DFT results

1. GeSn4C (Cm): GGA-PBEsol ΔHf 0.40 eV atom⁻¹
2. CsPdBr3 (#12): r²SCAN+D3(BJ)-ATM ΔHf -1.23 eV atom⁻¹
3. LaTaGe (#129): optB86b-vdW ΔHf -0.53 eV atom⁻¹
4. ordered In0.8Al0.2P (#119): DFT-LDA (remark: doubtful: it includes the strain energy of another functional's geometry) ΔHf -0.27 eV atom⁻¹
5. Ti4NbWAl6 (#12): r²SCAN-L ΔHf -0.37 eV atom⁻¹
6. NaLi2P (#225): r²SCAN ΔHf -0.68 eV atom⁻¹
7. KBaSb (P63/mmc): PET-OMat-S (machine-learned potential) ΔHf -0.66 eV atom⁻¹
8. NiC2N2SeS (#8): r²SCAN (remark: doubtful: it includes the strain energy of another functional's geometry) ΔHf 0.13 eV atom⁻¹
9. In2AlGa3As4Sb2 (Cm): MACE-MPA-0 (machine-learned potential) ΔHf -0.21 eV atom⁻¹
10. VMo3Ru4 (#187): MACE-MPA-0 (machine-learned potential) ΔHf 0.04 eV atom⁻¹
11. Y2CS (R3m): PET-OMAD-S (machine-learned potential) ΔHf -1.29 eV atom⁻¹
12. Pb3MoO6 (R-3): r²SCAN+rVV10 ΔHf -1.61 eV atom⁻¹
13. Ni2AgIn (P4/mmm): SCAN ΔHf 0.05 eV atom⁻¹
14. Rb3WS4 (I-43m): MS-B86bl ΔHf -0.91 eV atom⁻¹
15. CaMgSe2 (Cmcm): TM ΔHf -1.60 eV atom⁻¹
16. TaV2C3 (#187): r²SCAN (remark: doubtful) ΔHf -0.21 eV atom⁻¹
17. Mg4GaSn (#123): r²SCAN ΔHf -0.17 eV atom⁻¹
18. Ti2GaN (#160): DFT-LDA (remark: doubtful: it includes the strain energy of another functional's geometry) ΔHf -1.44 eV atom⁻¹
19. ordered In0.75Al0.25P0.5Sb0.5 (#8): OFR2 ΔHf -0.24 eV atom⁻¹
20. NiLuZn (#189): r²SCAN ΔHf -0.31 eV atom⁻¹
21. MgSiS3 (#148): rVV10 ΔHf -0.94 eV atom⁻¹
22. Ga4NPAs2 (Amm2): r²SCAN ΔHf -0.29 eV atom⁻¹
23. ordered In0.5Al0.5BN2 (#25): PET-OMat-S (machine-learned potential) ΔHf -0.47 eV atom⁻¹
24. InGaAlN3 (Pmm2): PBEsol+D3(BJ) (remark: doubtful: it includes the strain energy of another functional's geometry) ΔHf -0.73 eV atom⁻¹